Simulation summary

We ran PBEsol on titanium substituting for vanadium (Ti_{V}) (5-fold site) in V4N3 (I4/mmm) (1/20 substitution) and found that its energy of substitution is -1.2 eV.

When Ag substituting for Hf (13-fold site) in Hf5Te4 (I4/m) (1 in 15) is calculated with r2SCAN, the energy of substitution is 1.5 eV.

When silicon substituting for indium (Si_{In}) in InGaAlSb3 (P2) (1/4 substitution) is calculated with HSE06 (remark: doubtful: it includes the strain energy of another functional's geometry), the energy of substitution is 1.6 eV.

When lead substituting for silicon (Pb_{Si}) (next to 6 Hf and 2 Si) in HfSi2 (C2/c) (1/20 substitution) is calculated with r2SCAN+rVV10, the energy of substitution is 2.4 eV.

When indium substituting for tin (In_{Sn}) in Zn2SnSe4 (I-42m) (1/5 substitution) is calculated with vdW-DF2 (remark: doubtful: it includes the strain energy of another functional's geometry), the energy of substitution is 0.2 eV.

We ran PBEsol on boron substituting for carbon (B_{C}) (next to 3 Mo and 3 Zr) in Zr2Mo2C3 (P-1) (1/15 substitution) and found that its energy of substitution is 0.4 eV.

We ran LDA on As substituting for Sn (site 3 of 8) in Sn8Ge7Si (P1) (1 in 16) and found that its energy of substitution is 0.5 eV.

When tantalum substituting for tin (Ta_{Sn}) (next to 4 S and 2 Se) in Nb2Sn3S6Se4 (P1) (1/6 substitution) is calculated with HSE06+D3(BJ) (remark: doubtful: it includes the strain energy of another functional's geometry), the energy of substitution is -1.3 eV.

We ran r2SCAN on Be substituting for Al (site 2 of 2) in Ga2Al2As3Sb (P3m1) (1 in 8) and found that its energy of substitution is 0.9 eV.

When hafnium substituting for zirconium (Hf_{Zr}) in ZrTa3Nb4 (P4/mmm) (1/4 substitution) is calculated with r2SCAN, the energy of substitution is -0.1 eV.

We ran r2SCAN+rVV10 on Sb substituting for Pb in α-PbO2 (Pbcn) (1 in 8) and found that its energy of substitution is -2.6 eV.

We ran GAM on Ag substituting for Zn (site 3 of 3) in Ti2Zn5Sn (Pbam) (1 in 20) (remark: doubtful: it includes the strain energy of another functional's geometry) and found that its energy of substitution is 0.7 eV.

We ran PBEsol on ruthenium substituting for titanium (Ru_{Ti}) in AlB2-type TiB2 (1/8 substitution) and found that its energy of substitution is 3.6 eV.

When P substituting for N (site 2 of 3) in Hf3Zr4N7 (R3) (1 in 14) is calculated with MACE-MPA-0 (machine-learned potential), the energy of substitution is 2.1 eV.

We ran BEEF-vdW on nitrogen substituting for carbon (N_{C}) (site 1 of 4) in Si8C7Ge (Amm2) (1/14 substitution) and found that its energy of substitution is -0.1 eV.

We ran r2SCAN on sulfur substituting for boron (S_{B}) in W2NiB2 (Immm) (1/14 substitution) and found that its energy of substitution is 3.4 eV.

We ran r2SCAN on bromine substituting for sulfur (Br_{S}) in TiS (P-6m2) (1/18 substitution) and found that its energy of substitution is 2.3 eV.

We ran HSE06 on Si substituting for Ga (site 1 of 3) in Sr2PtPd3Ga4 (P-4m2) (1 in 16) and found that its energy of substitution is 0.2 eV.

We ran LDA on hafnium substituting for yttrium (Hf_{Y}) in Y2AgNi3Ge4 (C222) (1/6 substitution) (remark: doubtful: it includes the strain energy of another functional's geometry) and found that its energy of substitution is 1.6 eV.

We ran rVV10 on antimony substituting for tantalum (Sb_{Ta}) in TaSn3S7Se (P3m1) (1/4 substitution) and found that its energy of substitution is 1.4 eV.

When phosphorus substituting for selenium (P_{Se}) (site 4 of 8) in Cu4Ga3AlSe8 (P1) (1/16 substitution) is calculated with PET-OMat-S (machine-learned potential), the energy of substitution is 0.7 eV.

We ran SevenNet-l3i5 (machine-learned potential) on Br substituting for Te (site 1 of 4) in TaMoSe2Te2 (P3m1) (1 in 12) (remark: doubtful: it includes the strain energy of another functional's geometry) and found that its energy of substitution is 0.2 eV.

When bismuth substituting for selenium (Bi_{Se}) (site 2 of 2) in NbSe2 (P63/mmc) (1/32 substitution) is calculated with rev-vdW-DF2 (remark: doubtful: it includes the strain energy of another functional's geometry), the energy of substitution is 2.0 eV.

When oxygen substituting for fluorine (O_{F}) (next to 1 V) in Cs2VF4 (I4/mmm) (1/20 substitution) is calculated with r2SCAN+rVV10 (remark: not the ground state; doubtful: the run may have ended in a false, metastable or unconverged electronic or spin state), the energy of substitution is 1.7 eV.